{"compound": "Cs2NpBr6(111)", "space_group": "Fm-3m", "system": "12.7 Å film", "method": "DFT-PBEsol", "surface energy γ [J m-2]": 0.05}
{"compound": "scandium(III) telluride(11-20)", "space_group": "R-3", "system": "10.6 Å film", "method": "DFT-r2SCAN", "conduction band minimum below the vacuum level [eV]": 4.89}
{"compound": "NbIr", "space_group": "P4/mmm", "system": "Lu substituting for Nb, 1 in 16", "method": "DFT-r2SCAN", "remark": "doubtful", "substitution energy E_sub [eV]": 0.10}
{"compound": "CrAl", "space_group": "Imma", "method": "v2-sregTM", "DOS near EF (about ±0.4 eV) [states/eV per atom]": 0.777}
{"compound": "Zr3FeCu", "space_group": "C2/m", "method": "EAM (force field)", "remark": "doubtful: it relaxed to a cell whose proportions differ from the given one's by over 8%", "atomic volume [Å^3/atom]": 17.7}
{"compound": "Sc2GaAl2N5", "space_group": "R3m", "system": "neutral nitrogen vacancy (site 4 of 5), 40-atom cell, from the pure elements", "method": "r2SCAN+D3(BJ)", "formation energy [eV]": 4.68}
{"compound": "ZnBi2O4", "space_group": "C2/m", "system": "(010) surface, 8.5 Å film", "method": "SevenNet-l3i5 (machine-learned potential)", "surface energy γ [J m-2]": 0.53}
{"compound": "Ca2Bi2Se5", "space_group": "P-3m1", "system": "lutetium substituting for calcium, 1 in 8", "method": "rVV10", "substitution energy E_sub [eV]": 0.72}
{"compound": "KGeNO", "space_group": "Pca21", "system": "(100) surface, 11.5 Å film", "method": "DFT (LDA)", "ionisation energy [eV]": 4.85}
{"compound": "GdPt2Si2", "space_group": "P4/nmm", "method": "DFT-r2SCAN", "DOS near EF (about ±0.2 eV) [states/eV per atom]": 0.448, "electron spin polarization in an energy window around EF [%]": -0.32, "maximum spin magnetic moment on a single atom [Bohr magnetons]": 6.818}
{"compound": "In2AlPAs2", "space_group": "I-4m2", "method": "PET-OMAD-S (machine-learned potential)", "atomic volume [Å^3/atom]": 25.4}
{"compound": "B27 iron monoboride(001)", "system": "5.9 Å film", "method": "DFT-PBEsol", "vacuum work function [eV]": 4.80, "measured": "FeB (Pnma): work function = 3.6 eV"}
{"compound": "Pd8SnSb2(100)", "space_group": "C2/m", "system": "13.8 Å film", "method": "DFT-PBEsol", "vacuum work function [eV]": 4.66}
{"compound": "Y2PdGa2(010)", "space_group": "C2/m", "system": "4.3 Å film", "method": "DFT-r2SCAN", "surface energy γ [J m-2]": 1.43}
{"compound": "ZrTiCu", "space_group": "P4/nmm", "method": "MACE-MPA-0 (machine-learned potential)", "remark": "without LO-TO splitting", "ω_max(Γ) [1/cm]": 258}
{"compound": "CsI2F", "space_group": "P4/mmm", "method": "DFT-HSE06", "atomic volume [Å^3/atom]": 39.9}
{"compound": "monoclinic sodium hexafluoroscandate", "system": "cadmium substituting for scandium, 1 in 4", "method": "DFT-r2SCAN", "substitution energy E_sub [eV]": 10.44}
{"compound": "Mg2ZnO3", "space_group": "P-3m1", "system": "neutral O vacancy (next to 6 Mg), 24-atom cell", "method": "r2SCAN0", "calculated maximum bandgap in the neighbourhood of the Fermi energy [eV]": 3.098, "calculated occupied-unoccupied gap [eV]": 3.098}
{"compound": "In6Ga3BP4As6", "space_group": "C2", "method": "MACE-MPA-0 (machine-learned potential)", "arithmetic mean of the Voigt and Reuss shear moduli [GPa]": 26.59, "Young's modulus E in the Hill approximation [GPa]": 69.78, "highest Gamma-point phonon wavenumber of the calculated cell [1/cm]": 410.6, "alloy formation enthalpy from the Imm2 parent compounds In3Ga2P2As3 and In3B2P2As3 [meV/atom]": 7.405, "Voigt-Reuss-Hill Poisson ratio ν_VRH": 0.312, "Vickers hardness (empirical model) [GPa]": 4.015}
{"compound": "MgY2O4", "space_group": "Imma", "system": "zirconium substituting for yttrium (6-fold site), 1 in 8", "method": "AM05", "calculated maximum bandgap in the neighbourhood of the Fermi energy [eV]": 3.626, "calculated occupied-unoccupied gap [eV]": 0.000}
{"compound": "Mo4SSe5Te2", "space_group": "P3m1", "method": "r2SCAN+D3(BJ)", "cell length a [angstrom]": 3.341, "c-axis lattice parameter [angstrom]": 26.36}
{"compound": "SnSbTe3", "space_group": "P2_1/m", "system": "nanosheet, 1 layer", "method": "DFT (LDA)", "remark": "doubtful: it includes the strain energy of another functional's geometry", "formation energy [eV per atom]": -0.08}
{"compound": "ordered Ba0.75Ca0.25Te", "space_group": "Cmmm", "system": "iodine substituting for tellurium (next to 5 Ba and 1 Ca), 1 in 16", "method": "optB88-vdW", "substitution energy E_sub [eV]": 0.19}
{"compound": "O1-nickel dioxide", "method": "rVV10", "calculated maximum bandgap in the neighbourhood of the Fermi energy [eV]": 0.712, "calculated occupied-unoccupied gap [eV]": 0.712}